ZrN (space group Fm-3m) (on the lattice of TiN) was studied in PBE, where its electronic DOS in a window of about ±0.2 eV centered on the Fermi energy equals 0.265 states/eV per atom, its average vF equals 11.98 10⁵ m/s, its Voigt–Reuss–Hill shear modulus equals 253.8 GPa, its VRH-averaged elastic modulus E equals 670.0 GPa, its elastic constant C11 equals 1385 GPa and its elastic constant C12 equals 236.8 GPa. Experimentally, unstrained ZrN (cubic rocksalt, Fm-3m) has a shear modulus of 157 GPa. Experimentally, unstrained ZrN (fcc, Fm-3m) has a Young's modulus of 510 GPa.
Co₄GeSi₃ (space group #6) was studied in PBE, where its electronic DOS in a window of about ±0.2 eV centered on the Fermi energy equals 0.430 states/eV per atom, its spin polarization near the Fermi level equals -21.71 % and its max. atomic spin moment ms equals 0.403 μ_B.